DFT results

| crystal | system | functional | remark | binding energy (positive if bound) relative to interstitial H 4.9 Å into the 4H-SiC (Fermi level at the VBM of 4H-SiC) [eV] | binding energy (positive if bound) relative to interstitial H 4.9 Å into the 4H-SiC (Fermi level at mid-gap of 4H-SiC) [eV] | binding energy (positive if bound) relative to interstitial H 4.9 Å into the 4H-SiC (Fermi level at the CBM of 4H-SiC) [eV] |
|---|---|---|---|---|---|---|
| Si dangling bond (backed by three C) with added H near the interface of nitrided SiO2 on the polar faces of 4H-SiC | 0.7 Å into the 4H-SiC from interface 1, the Si face, (0001), of 4H-SiC against nitrided SiO2 | HSE06 | one site in one model; a lower structure may be missing; this method missed its lab check | 0.66 | 3.77 | 2.33 |